Simulation summary

gaseous NbF5⁺, doublet, cation of: niobium pentafluoride | ωB97X-D3(BJ) | Hirshfeld charge on the Nb atom: 1.35 e | least positive Hirshfeld charge on one F atom: -0.11 e | most positive Hirshfeld charge on one F atom: 0.15 e | Hirshfeld spin population on the Nb atom: 0.01 | lowest Hirshfeld spin population on one F atom: 0.00 | highest Hirshfeld spin population on one F atom: 0.99
gaseous Nb(NtBu)F2⁺, singlet, cation of: (tert-butylimido)difluoroniobium | ωB97X-D3(BJ) | Hirshfeld charge on the Nb atom: 1.30 e | Hirshfeld charge on the tert-butylimido ligand: 0.09 e | Hirshfeld charge on each F atom: -0.20 e
gaseous NbI5⁺, doublet, rearranged, cation of: niobium pentaiodide | ωB97X-D3(BJ) | Hirshfeld charge on the Nb atom: 0.45 e | least positive Hirshfeld charge on one I atom: 0.05 e | most positive Hirshfeld charge on one I atom: 0.16 e | Hirshfeld spin population on the Nb atom: 0.03 | lowest Hirshfeld spin population on one I atom: 0.00 | highest Hirshfeld spin population on one I atom: 0.52
gaseous NbO(OMe)3⁻, doublet, anion of: trimethoxooxoniobium | ωB97X-D3(BJ) | Hirshfeld charge on the Nb atom: 0.72 e | Hirshfeld charge on the lone O on the central Nb: -0.55 e | least positive Hirshfeld charge on one methoxo ligand: -0.39 e | most positive Hirshfeld charge on one methoxo ligand: -0.38 e | Hirshfeld spin population on the Nb atom: 0.78 | Hirshfeld spin population on the lone O on the central Nb: 0.03
gaseous NbOF3, name: trifluorooxoniobium | ωB97X-D3(BJ) | Hirshfeld charge on the Nb atom: 1.13 e | Hirshfeld charge on the O atom: -0.38 e | Hirshfeld charge on each F atom: -0.25 e
gaseous Nb(NtBu)Br3⁺, doublet, cation of: tribromo(tert-butylimido)niobium | ωB97X-D3(BJ) | Hirshfeld charge on the Nb atom: 0.73 e | Hirshfeld charge on the tert-butylimido ligand: 0.26 e | least positive Hirshfeld charge on one Br atom: -0.02 e | most positive Hirshfeld charge on one Br atom: 0.04 e | Hirshfeld spin population on the Nb atom: 0.06 | Hirshfeld spin population on the tert-butylimido ligand: 0.79
gaseous Nb(NtBu)Cl2⁺, singlet, cation of: (tert-butylimido)dichloroniobium | ωB97X-D3(BJ) | Hirshfeld charge on the Nb atom: 1.05 e | Hirshfeld charge on the tert-butylimido ligand: 0.09 e | Hirshfeld charge on each Cl atom: -0.07 e
gaseous Nb(NtBu)H⁻, quartet, anion of: (tert-butylimido)hydridoniobium | ωB97X-D3(BJ) (remark: a ground state's spin is unsure) | Hirshfeld charge on the Nb atom: -0.10 e | Hirshfeld charge on the tert-butylimido ligand: -0.60 e | Hirshfeld charge on the lone H on the central Nb: -0.31 e | Hirshfeld spin population on the Nb atom: 2.95 | Hirshfeld spin population on the tert-butylimido ligand: 0.01 | Hirshfeld spin population on the lone H on the central Nb: 0.04
gaseous NbF5(OH2), name: aquapentafluoroniobium | ωB97X-D3(BJ) | Hirshfeld charge on the Nb atom: 1.05 e | least positive Hirshfeld charge on one F atom: -0.28 e | most positive Hirshfeld charge on one F atom: -0.22 e | Hirshfeld charge on the aqua ligand: 0.23 e
gaseous NbOBr⁺, doublet, cation of: bromooxoniobium | ωB97X-D3(BJ) | Hirshfeld charge on the Nb atom: 1.22 e | Hirshfeld charge on the O atom: -0.24 e | Hirshfeld charge on the Br atom: 0.03 e | Hirshfeld spin population on the Nb atom: 1.00 | Hirshfeld spin population on the O atom: -0.03 | Hirshfeld spin population on the Br atom: 0.03
gaseous NbCl5(NH3), name: amminepentachloroniobium | ωB97X-D3(BJ) | Hirshfeld charge on the Nb atom: 0.72 e | least positive Hirshfeld charge on one Cl atom: -0.20 e | most positive Hirshfeld charge on one Cl atom: -0.12 e | Hirshfeld charge on the ammine ligand: 0.23 e
gaseous NbMe4, name: tetramethylniobium | ωB97X-D3(BJ) | Hirshfeld charge on the Nb atom: 0.76 e | Hirshfeld charge on each methyl ligand: -0.19 e | Hirshfeld spin population on the Nb atom: 0.84 | Hirshfeld spin population on each methyl ligand: 0.04
gaseous NbO⁺, triplet, cation of: niobium monoxide | ωB97X-D3(BJ) | Hirshfeld charge on the Nb atom: 1.27 e | Hirshfeld charge on the O atom: -0.27 e | Hirshfeld spin population on the Nb atom: 2.08 | Hirshfeld spin population on the O atom: -0.08
gaseous Nb(NtBu)⁺, triplet, cation of: (tert-butylimido)niobium | ωB97X-D3(BJ) | Hirshfeld charge on the Nb atom: 1.03 e | Hirshfeld charge on the tert-butylimido ligand: -0.03 e | Hirshfeld spin population on the Nb atom: 2.13 | Hirshfeld spin population on the tert-butylimido ligand: -0.13
gaseous Nb(SH)5⁺, doublet, rearranged, cation of: pentakis(sulfanyl)niobium | ωB97X-D3(BJ) | Hirshfeld charge on the Nb atom: 0.51 e | Hirshfeld spin population on the Nb atom: 0.79
gaseous NbO(NH2)⁺, doublet, cation of: amidooxoniobium | ωB97X-D3(BJ) | Hirshfeld charge on the Nb atom: 1.22 e | Hirshfeld charge on the O atom: -0.27 e | Hirshfeld charge on the amido ligand: 0.05 e | Hirshfeld spin population on the Nb atom: 1.00 | Hirshfeld spin population on the O atom: -0.01 | Hirshfeld spin population on the amido ligand: 0.01
gaseous NbEtF4⁻, doublet, anion of: ethyltetrafluoroniobium | ωB97X-D3(BJ) | Hirshfeld charge on the Nb atom: 0.74 e | Hirshfeld charge on the ethyl ligand: -0.30 e | least positive Hirshfeld charge on one F atom: -0.39 e | most positive Hirshfeld charge on one F atom: -0.33 e | Hirshfeld spin population on the Nb atom: 0.83 | Hirshfeld spin population on the ethyl ligand: 0.04
gaseous NbOBr3⁺, doublet, cation of: tribromooxoniobium | ωB97X-D3(BJ) | Hirshfeld charge on the Nb atom: 0.88 e | Hirshfeld charge on the O atom: -0.26 e | least positive Hirshfeld charge on one Br atom: 0.03 e | most positive Hirshfeld charge on one Br atom: 0.18 e | Hirshfeld spin population on the Nb atom: -0.03 | Hirshfeld spin population on the O atom: 0.00
gaseous NbF5(OH2)⁻, doublet, anion of: aquapentafluoroniobium | ωB97X-D3(BJ) | Hirshfeld charge on the Nb atom: 0.73 e | least positive Hirshfeld charge on one F atom: -0.40 e | most positive Hirshfeld charge on one F atom: -0.32 e | Hirshfeld charge on the aqua ligand: 0.07 e | Hirshfeld spin population on the Nb atom: 0.82 | lowest Hirshfeld spin population on one F atom: 0.00
gaseous Nb(NtBu)(NEt2), name: (tert-butylimido)(diethylamido)niobium | ωB97X-D3(BJ) (remark: a ground state's spin is unsure) | Hirshfeld charge on the Nb atom: 0.48 e | Hirshfeld charge on the tert-butylimido ligand: -0.32 e | Hirshfeld charge on the diethylamido ligand: -0.16 e | Hirshfeld spin population on the Nb atom: 1.93 | Hirshfeld spin population on the tert-butylimido ligand: -0.03 | Hirshfeld spin population on the diethylamido ligand: 0.10